Task: estimate the HSE06 on r2SCAN+rVV10 geometries result for HfO$_2$ in the centrosymmetric, antipolar orthorhombic Pbca structure (epitaxially strained to the (001) plane of the polar phase at -3% biaxial strain, in its own lowest-energy orientation) (remark: not checked against measurements).
Answer: offset of the highest occupied level from that of the polar Pca2_1 film, aligned at the anions -0.27 eV and conduction band minimum relative to that of the polar Pca21 film (aligned at the anions) -0.25 eV

Q: What does transition-state theory on HSE06-D3(BJ)//r2SCAN+rVV10 give for the reaction O-H* + MoO2Cl2 → O-MoO2Cl* + HCl at a full inhibitor layer of bis(dimethylamino)dimethylsilane (bound by SiMe2(NMe2)2 + H* → SiC4H12N* + C2H7N; 1.8 per nm²) on a-Al$_2$O$_3$ (7.2 OH/nm²) (1.11 nm² supercell, gas pressure 10 Pa) (remark: not checked against measurements; one patch of a glass that a learned potential made; the slab has a lower form; with estimated vibrations)?
A: The Arrhenius activation energy of the surface reaction starting from the adsorbed state at 400 °C is 1.16 eV, the log10 of the rate constant from the adsorbed state in s⁻¹ at 400 °C is 4.6, the log10 of the backward rate constant (s⁻¹) at 400 °C is 8.3 and the log10 of the probability of reaction per gas-surface collision at 400 °C is -1.0.

Task: estimate the HSE06 ΔSCF on r2SCAN+rVV10 geometries result for an N atom (in C11H24N3Zr; bonded to 2 C and Zr; accepting an H bond from O; one of 2 alike) of reacted ZrCp(NMe2)3 (turned into C11H24N3Zr (with H from the slab, on O)) on α-cristobalite SiO2(101) with 4.9 single silanols per nm² (coverage 0.61 per nm²) (remark: not checked against measurements; other products may be lower).
Answer: N 1s BE shift vs. N bonded to 2 C and Zr in ZrCp(NMe2)3(g) 0.20 eV

Q: What does DD-PBE0 on HSE06 geometries give for a substitutional platinum dopant adjacent to a substitutional aluminum dopant in diamond cubic silicon (charge 0, spin 1/2, about C1 symmetry, nucleus: Si with 3 Si at 2.34 to 2.36 Å and 1 Al at 2.43 Å, 6.07 Å from the atom with the most spin) (remark: the isotropic part lacks core polarization)?
A: The ²⁹Si isotropic hf coupling (A$_{xx}$ + A$_{yy}$ + A$_{zz}$)/3 is -26.4 MHz and the anisotropic HF interaction constant b for ²⁹Si (defined by A∥ = a + 2b) is -6.14 MHz.

Q: What does B2GP-PLYP-D3(BJ)//ωB97X-D3(BJ) give for gaseous Ni(dmap)2 (name: bis(1-dimethylamino-2-propoxo)nickel)?
A: The ΔE(singlet → triplet) excluding zero-point energy is 0.22 eV.

Task: estimate the HSE06 on r2SCAN geometries result for an O atom (neighbours Ga at 1.81 Å (which has 4 O), Ga at 1.91 Å (6 O), In at 2.23 Å (6 O); H at 2.10 Å; 2.1 Å from the defect) at interstitial H (charge 0; as H on metal; nearest metals Zn at 1.7 Å, Ga at 2.2 Å, Ga at 2.7 Å, In at 2.9 Å and Zn at 3.2 Å) in non-crystalline InGaZnO$_4$ formed by cooling at 3 kelvin per picosecond (remark: a learned potential made the glass; this form is never the stable one in HSE06).
Answer: ¹⁷O Fermi contact term -34.9 MHz, smallest-magnitude ¹⁷O A-tensor principal component -13.5 MHz, principal value of A(¹⁷O) with the second-largest magnitude -14.3 MHz and ¹⁷O hyperfine principal value (largest in magnitude) -76.8 MHz

Q: What does ωB97X-D3(BJ) give for the gas-phase reaction WF6 + Si(OH)(OSiH3)3 → W(OSi(OSiH3)3)F5 + HF (second reactant: a molecular model of a lone silanol; surface modeled: silica)?
A: The reaction entropy change ΔS at 298 K and a pressure of 1 bar is -36.1 J/(mol K) and the reaction zero-point energy change ΔE$_{ZPE}$ is -4.5 kJ mol⁻¹.

Q: What does RPBE + transition-state theory with a kT/h prefactor give for a C3≡Si• dangling bond near the Al$_2$O$_3$/4H-SiC(0001) interface (0.8 Å into the 4H-SiC from interface 1, the Si face, (0001), of 4H-SiC against Al2O3, total charge 0, reaction: Si• + HF → Si-F + H) (remark: one path at one site in one model; a route with other bond changes is lower; not checked against measurements)?
A: The log10(k$_{forward}$ [s⁻¹]), ZPE included, at 125 °C is 4.8, the log10(k$_{forward}$ [s⁻¹]), ZPE included, at 400 °C is 8.3, the log10(k$_{reverse}$ [s⁻¹]) at 125 °C, incl. ZPE is 3.7 and the log10(k$_{reverse}$ [s⁻¹]) at 400 °C, incl. ZPE is 7.7.